crystal; symmetry; case; method; remark; result
amorphous InGaZnO_x (In/Ga/Zn molar ratio 3/1/2); -; "O atom (bonded to 2 In and 2 Zn; 2.92 Å from the defect) at an O vacancy holding one H (charge -1; as H on metal; the missing O was bonded to 3 In; nearest metals In at 1.9 Å, In at 2.2 Å, In at 2.2 Å, Zn at 3.5 Å and Zn at 3.5 Å)"; HSE06 on r2SCAN geometries; "such values missed their lab check; a learned potential made the glass; it may ionize in a larger cell; metals trap two of the electrons, and in HSE06 such forms are almost never as stable as charge +1; includes a lasting rearrangement of the glass; the sign means little, as η is near 1"; ¹⁷O quadrupolar coupling constant C_Q 2.33 MHz
oxygen interstitial defect in a-Ga-Zn-O, Ga/Zn = 5/1; -; where the defect of charge 0 is a peroxide species, each O coordinated to Ga and Zn, the first at 1.98 and 2.02 Å, the second at 1.89 and 2.06 Å, respectively; DFT (r2SCAN); "a learned potential made the glass; not checked against measurements, and a related check on crystals missed; a single hole may be bound too weakly; one site in one model; includes a lasting rearrangement of the glass"; correlation energy U -0.44 eV
Pt_2 on clean C54 TiSi2(001); -; putative global minimum, including any reaction with the surface; DFT-PBEsol; "the same calculation in r2SCAN+rVV10 missed its lab check; may include a change of the surface itself; it reacts with the surface, and a lower structure may well be missing; the thin slab distorts; the surface is metastable, as it has a lower form"; "energy gain per atom on clustering of isolated adatoms (positive if clustering is favourable) 0.20 eV; energy per atom relative to the bulk metal -0.84 eV"
A-type La2O3; -; iron substitutional on lanthanum, charge 0, spin 5/2, about C3v symmetry, nucleus: La with 7 O at 2.33 to 2.74 Å, 3.36 Å from the atom with the most spin, mean of 3 alike; DD-PBE0 on HSE06 geometries; -; net unpaired spin inside the atomic Voronoi polyhedron 0.000 electrons
a-InZnO (In:Zn = 2:1); -; "In atom (bonded to 5 O; to 6 O without the defect; 2.61 Å from the defect) at an O vacancy (charge +2; the missing O was bonded to 3 In and 1 Zn; nearest metals In at 2.3 Å, In at 2.3 Å, In at 2.6 Å, Zn at 2.7 Å and In at 3.3 Å)"; DFT (r2SCAN); "not checked against measurements; a learned potential made the glass; includes a lasting rearrangement of the glass; without the cell's charged background, about 0.2 eV higher per unit of positive charge; with the core hole its sign may differ"; "initial-state In 1s core-level shift (CLS) from the mean In binding energy in the defect-free film 0.10 eV; change in the atom's initial-state In 1s binding energy on introducing the defect 0.28 eV"
amorphous In-Ga-Zn oxide (In:Ga:Zn = 3:2:1); -; "O atom (bonded to 2 In and 2 Zn; 2.65 Å from the defect) at an O vacancy (charge +2; the missing O was bonded to 3 In and 1 Zn; nearest metals In at 2.3 Å, In at 2.3 Å, Zn at 2.5 Å, In at 2.5 Å and Ga at 3.4 Å)"; DFT (r2SCAN); "such values missed their lab check; a learned potential made the glass; includes a lasting rearrangement of the glass"; "¹⁷O quadrupolar coupling constant C_Q -2.07 MHz; EFG tensor asymmetry 0.67"
YAl3N4; Cm; Be on Al's site, an ordered alloy, on the 2a site with 4 N neighbours at a mean 1.92 Å; r2SCAN with HSE06 band edges; "the carriers may be the host's own; a charge may not be stable; the host's gap may be too narrow; this method missed its lab check"; "E(3+/2+) - E_VBM 0.32 eV; E_CBM - E(3+/2+) 3.39 eV"
layered hexagonal (held flat) AlN with Ca on 16.7% of the cation sites and Ti on 16.7% of the cation sites; -; clamped to the wurtzite phase's (0001) plane at -2% biaxial strain, one quasi-random Al32Ca8Ti8N48 cell; DFT-PBEsol; not checked against measurements; "a lattice parameter 3.190 angstrom; c-axis length 4.602 angstrom"
TiN(111), with a full layer of NH in the places of the next N; -; "F atom (bonded to B; accepting an H bond from N; one of 3 alike) of intact adsorbed BF3, coverage 1.08 per nm²"; r2SCAN ΔSCF on r2SCAN+rVV10 geometries; "not checked against measurements; an idealized termination"; "F 1s binding energy shift relative to F bonded to B in gas-phase BF3 (work function of the adsorbate-free surface added) -6.61 eV; F 1s BE shift, initial-state part (adsorbate-free surface WF added, reference: F bonded to B in gas-phase BF3) -3.98 eV; electronic relaxation part of the work-function-corrected fluorine 1s XPS shift vs. F attached to B in BF3 vapour (Φ of the adsorbate-free surface added) -2.63 eV"
C2H5* on PF3-precovered Ru(0001), 2.9 PF3 nm⁻²; -; cell cross-section 1.02 nm^2; rev-vdW-DF2; this method missed its lab check on clean surfaces; "formation energy ΔE_f with respect to gaseous CH4 and H2 0.69 eV; ΔE_ads relative to the clean surface (positive = weaker adsorption) -0.05 eV"
a-GaZnO (Ga:Zn = 2:1); -; "O vacancy (charge +1; the missing O was bonded to 2 Ga and 1 Zn; nearest metals Ga at 1.6 Å, Zn at 1.8 Å, Ga at 3.1 Å, Zn at 3.3 Å and Ga at 3.5 Å)"; LAK on r2SCAN geometries; "not checked against measurements; a learned potential made the glass; this form is never the stable one in HSE06"; "standard deviation of the full EPR spectrum due to In, Ga and H hyperfine splittings 90.1 mT; square root of the second central moment of the full EPR spectrum due to In, Ga and H hyperfine interactions without the nucleus contributing most 4.1 mT; participation ratio (PR) of the spin density as a fraction of a roughly 170-atom cell 0.036"
erbium-doped Hf0.5Zr0.5O2, antipolar orthorhombic phase (Pbca), 6.25% of cation sites doped, 1.56% of oxygen sites vacant as compensation; -; Hf15Zr15Er2O63 SQS supercell, one configuration, matched to the polar phase's (111) plane at +2% biaxial strain, own lowest-energy orientation; r2SCAN+rVV10; -; "effective coordination number of O 3.4; average bond length l_av of O 2.155 angstrom"